amorphous phase of InGaZnO₄ (3 K/ps quench), Ga atom (bonded to 5 O at 1.85 to 2.22 Å), defect-free quenched configuration #3 / DFT-r2SCAN (remark: such values missed their lab check; a learned potential made the glass) / quadrupole interaction constant C_Q of the ⁷¹Ga nucleus -14.8 MHz / electric-field-gradient (EFG) asymmetry η 0.54
am-Ga₂O₃, Ga atom (bonded to 4 O; 3.85 Å from the defect) at an O vacancy (charge 0; the missing O was bonded to 3 Ga; nearest metals Ga at 1.3 Å, Ga at 1.8 Å, Ga at 1.9 Å, Ga at 3.2 Å and Ga at 3.4 Å) / LAK on r2SCAN geometries (remark: such values missed their lab check; a learned potential made the glass; includes a lasting rearrangement of the glass; the sign means little, as η is near 1) / quadrupole interaction constant C_Q of the ⁷¹Ga nucleus -21.9 MHz